DFT results

Calculations on a S–S defect pair (SSi–SSi) in silicon (defect charge +1, electron spin 1/2, symmetry close to trigonal D_3d) with DD-PBE0 on HSE06 geometries (remark: probably depends on the cell's size; sensitive to the k-mesh) yield a total sulfur spin population of 0.04 electrons and a total silicon spin population of 0.96 electrons.